| Crystal | Space group | Theory | Distance to the next valence band [eV] |
|---|---|---|---|
| trigonal FrRb$_{2}$At$_{3}$ | P-3m1, trigonal | r²SCAN+rVV10 | 0.00 |
| triclinic C$_{15}$H$_{17}$N$_{3}$O$_{4}$ | P-1, triclinic | r²SCAN+rVV10 | 0.06 |
| Rb4Bi2O5 | Cm | r²SCAN | 0.13 |
| orthorhombic CsRb$_{2}$CaF$_{5}$ | Immm, orthorhombic | r²SCAN | 0.00 |
| GaPOS3 | P1 | r²SCAN | 0.30 |
| tetragonal ZnAu$_{2}$Br$_{4}$ | I-42m, tetragonal | r²SCAN+rVV10 | 0.00 |
| orthorhombic Na$_{2}$GeOSe$_{2}$ | Cmc2$_{1}$, orthorhombic | r²SCAN | 0.31 |
| monoclinic CsAuF$_{3}$ | C2/m, monoclinic | r²SCAN | 0.40 |
| β-magnesium arsenide | - | r²SCAN | 0.41 |
| YBi2InO6 | P21/c | r²SCAN | 0.00 |
| monoclinic CaMg$_{2}$Ga$_{2}$N$_{4}$ | Cm, monoclinic | r²SCAN | 0.01 |
| Cs4La3ErS8 | R-3m | r²SCAN+rVV10 | 0.00 |
| tetragonal MgZrMoO$_{6}$ | P4$_{2}$nm, tetragonal | r²SCAN | 0.24 |
| monoclinic C$_{13}$H$_{18}$BrNO | P2$_{1}$, monoclinic | r²SCAN+rVV10 | 0.00 |
| NaPdPSe₄ | #140 | r²SCAN+rVV10 | 0.49 |
| monoclinic RaZr(PO$_{4}$)$_{2}$ | C2/m, monoclinic | r²SCAN | 0.00 |
| rhombohedral cesium zinc borate fluoride | R32, rhombohedral | r²SCAN | 0.54 |
| tetragonal Fr$_{2}$CdBr$_{2}$Cl$_{2}$ | I4/mmm, tetragonal | r²SCAN+rVV10 | 0.04 |
| tetragonal RbZn$_{4}$As$_{3}$ | P4/mmm, tetragonal | r²SCAN | 0.00 |
| triclinic C$_{4}$H$_{8}$AsOPS$_{2}$ | P-1, triclinic | r²SCAN+rVV10 | 0.12 |
| monoclinic RbBiMgTe$_{3}$ | P2$_{1}$/m, monoclinic | r²SCAN+rVV10 | 0.19 |
| ThNF | R-3m | r²SCAN | 1.32 |
| KAlSn2F8 | P-1 | r²SCAN | 0.77 |
| trigonal NaLi$_{2}$RhH$_{6}$ | P-3m1, trigonal | r²SCAN | 0.00 |